First-principles data

compound & space group & case & theory & remark & substitution energy E$_{sub}$ [eV] \\
\hline
strontium rhodium platinum silicide (Sr$_2$RhPt$_3$Si$_4$) & P$\bar{4}$m2 & europium dopant on a strontium site, substitution level 1/8 & DFT-HSE06 & - & -0.31 \\
PtZrSe$_2$Te$_2$ & P3m1 & phosphorus dopant on a selenium site (next to 3 Zr), substitution level 1/8 & rVV10 & - & 1.00 \\
zirconium sulfide (Zr$_2$S) & P6$_3$/mmc & molybdenum dopant on a zirconium site, substitution level 1/16 & DFT-r2SCAN & - & 2.33 \\
GaPSe$_4$ & P$\bar{4}$2c & tellurium dopant on a selenium site, substitution level 1/32 & rVV10 & doubtful: the cell isn't fully relaxed & 0.40 \\
intermetallic NiGa$_5$ & I4/mcm & cobalt dopant on a nickel site, substitution level 1/4 & PET-OMat-S (machine-learned potential) & - & -0.10 \\
In$_8$PAs$_3$Sb$_4$ & Cm & tellurium dopant on an antimony site (site 2 of 4), substitution level 1/12 & DFT-HSE06 & doubtful: it includes the strain energy of another functional's geometry & 0.04 \\
delta-SnAu & - & tantalum dopant on a tin site, substitution level 1/16 & mBEEF & doubtful & 2.45 \\
Ca2LaAl9 & R-3m & Hf substituting for Ca, 1 in 8 & DFT-r2SCAN & - & 0.50 \\
indium gallium aluminum phosphide (InGa$_4$AlP$_6$) & C2 & magnesium dopant on an indium site, substitution level 1/4 & PET-MAD-S 1.6 (machine-learned potential) & - & -0.17 \\
Co4Pt5 & I4/mmm & Au substituting for Pt (next to 8 Co and 4 Pt), 1 in 15 & MACE-MPA-0 (machine-learned potential) & - & 0.75 \\
Hg$_2$PoTe & P4/mmm & tin dopant on a polonium site, substitution level 1/8 & optB88-vdW & doubtful: it includes the strain energy of another functional's geometry & 0.13 \\
intermetallic Mg$_4$IrPtSn$_2$ & P$\bar{6}$m2 & manganese dopant on an iridium site, substitution level 1/4 & DFT-r2SCAN & doubtful & 2.40 \\